Task: estimate the r²SCAN+rVV10 result for a surface Hf atom (bonded to 5 O, and to Cl of the adsorbate; 0.7 Å below the adsorbate-free surface's top heavy atom) beside reacted TaCl5 (split into Cl4Ta (on Hf and O) and Cl (on Hf)) on bare monoclinic HfO2(001) (coverage 0.95 per nm²) (remark: the surface is metastable, as it has a lower form; other products may be lower).
Answer: Hf-O bond length (min) 1.96 angstrom, d_max(Hf–O) 2.61 angstrom and bond length between surface Hf and adsorbate Cl 2.57 angstrom

Q: What does DFT (r2SCAN) give for fluorine substituting for oxygen in amorphous gallium zinc oxide with Ga:Zn = 5:1 (on a fourfold O site with Ga (1.90, 1.92 Å) and Zn (2.01, 2.12 Å) neighbors in the pristine host, Fermi energy at the conduction band edge, with respect to ½F2 and ½O2) (remark: a learned potential made the glass; not checked against measurements; one site in one model; includes a lasting rearrangement of the glass)?
A: The formation energy at charge +1 is -0.62 eV.

Task: estimate the DFT (r2SCAN) result for ZrO2:(Sr,W) in the polar Pca2₁ phase, on 3.12% and 3.12% of cation sites respectively (cell relaxed to zero stress, single Zr30SrWO64 SQS, all units switched together via the tetragonal structure) (remark: not checked against measurements).
Answer: energy barrier for polarization reversal 30.6 meV per formula unit, energy difference between the reversed and initial states at fixed dopant positions -6.6 meV per formula unit and ½ΔP on switching, c-axis component 49.4 μC cm⁻²

Task: estimate the DFT (r2SCAN) result for a Ti atom (bonded to 3 N at 2.07 to 2.11 Å and 1 O at 2.15 Å; 4.1 Å from the defect's centre; in the electrode's outer plane that the polarization points away from) at F on O's site (1.4 Å outside the electrode's outer plane that the polarization points away from) in a stack of TiN(111)/orthorhombic Hf0.5Zr0.5O2/TiN(111) stack (remark: one small model of the interface; atoms move off their sites; the stack's own moments are left out).
Answer: ground-state net Bader charge on the titanium atom 1.36 e

Q: What does r²SCAN+rVV10//rev-vdW-DF2 give for SiH* on Si/Ti-terminated Ti5Si3(0001) (remark: the same calculation in rev-vdW-DF2 missed its lab check; run without spin, with rev-vdW-DF2's change with spin added; the program warned about an electronic state)?
A: The formation energy with SiH4(g) and H2(g) as reference states is -0.85 eV.

Q: What does r²SCAN+rVV10 on rescaled r²SCAN geometries give for the V_Si–B complex in zirconium disilicide (Cmcm, No. 63) (the lowest of the inequivalent Si sites, B next to 2 Si, including the vacancy's formation, B taken from α-rhombohedral B, removed Si referred to the pure element) (remark: not checked against measurements)?
A: The energy of solution ΔE_sol (ZPE not included) is 0.29 eV.

Task: estimate the DD-PBE0 on HSE06 geometries result for the Zn-Ge pair (Zn_In–Ge_In) in bixbyite indium sesquioxide (Ia-3, No. 206) (charge +1, spin 1/2, on the In site with 6 O at a mean 2.18 Å and the In site with 6 O at a mean 2.19 Å, about C1 symmetry, nucleus: Ge with 6 O at 1.89 to 1.98 Å, part of the defect, 5.23 Å from the atom with the most spin) (remark: a lower, rearranged state exists; the isotropic part lacks core polarization).
Answer: isotropic ⁷³Ge hyperfine constant 0.22 MHz and ⁷³Ge dipolar hyperfine constant T (A∥ = a_iso + 2T) -0.02 MHz

Q: What does transition-state theory on PBEsol with r²SCAN+rVV10's prefactor give for an isolated Pt adatom on Cu(100) under 1.5% biaxial compressive strain (remark: not checked against measurements; the prefactor is assumed, and may be tenfold off)?
A: The single-path rate of place exchange between adatom and surface atom at 25 °C is 9.4e-05 s⁻¹, the single-path rate of place exchange between adatom and surface atom at 100 °C is 0.19 s⁻¹, the single-path rate of place exchange between adatom and surface atom at 250 °C is 1100 s⁻¹ and the single-path rate of place exchange between adatom and surface atom at 400 °C is 130000 s⁻¹.

Q: What does DFT (r2SCAN) give for an O atom (bonded to 2 In and 2 Zn; 2.69 Å from the defect) at interstitial H (charge -1; as H on metal; nearest metals Zn at 1.6 Å, In at 2.0 Å, Zn at 2.4 Å, Zn at 2.7 Å and Zn at 3.1 Å) in a-In-Zn-O (cation ratio In:Zn = 1:1) (remark: such values missed their lab check; a learned potential made the glass; usually not the lowest form at this charge; includes a lasting rearrangement of the glass)?
A: The ¹⁷O quadrupole coupling C_Q (eQV_zz/h) is -0.68 MHz and the EFG asymmetry parameter η is 0.84.

Q: What does rev-vdW-DF2 give for the splitting of SiH3N(CH3)2* into N(CH3)2* and SiH3* on the scandium/silicon-terminated (010) face of ScSi (c the shortest axis, b the longest) (remark: this method missed its lab check; the saddle has no imaginary mode on a rigid slab)?
A: The forward barrier Ea,fwd, referenced to the adsorbed reactant is 0.34 eV and the TS energy vs. gas-phase reactant is -1.37 eV.

Task: estimate the DLPNO-CCSD(T)/CBS//B3LYP-D4 plus ωB97M-V/SMD solvation result for the bond-cleaving attack of HF, accompanied by HCl, on the Si–N bond of the Si3N4 cluster model Si(NH2)2(OH)-NH2 in water (3 extra explicit H2O, [preassociated etchant] = 1 M, associative mechanism) (remark: this method missed its lab check; ωB97M-V's Si-N barriers are far below those from measured etch rates).
Answer: Δ‡G at 25 °C (greatest increase from the reactants or any preceding local minimum) 39.0 kJ/mol and log10 of the Eyring rate constant per bond (s⁻¹) at 25 °C and 1 M preassociated etchant 6.0

Q: What does DFT (r2SCAN) give for an O atom (bonded to 1 In and 3 Zn; 3.62 Å from the defect) at an O vacancy (charge 0; the missing O was bonded to 3 In and 2 Zn; nearest metals Zn at 1.6 Å, In at 1.9 Å, In at 2.4 Å, Zn at 2.4 Å and In at 2.7 Å) in a-In-Zn-O (cation ratio In:Zn = 1:2) (remark: such values missed their lab check; a learned potential made the glass; includes a lasting rearrangement of the glass)?
A: The ¹⁷O quadrupole coupling C_Q (eQV_zz/h) is 3.37 MHz and the EFG asymmetry parameter η is 0.80.